DFT results

Calculations on NaAgF2 (P63/mmc) with GGA-PBEsol yield a formation energy of -1.80 eV per atom.
With r²SCAN, we obtain for cubic MgHfPd₂ (Fm3̄m) a formation energy of -0.73 eV per atom.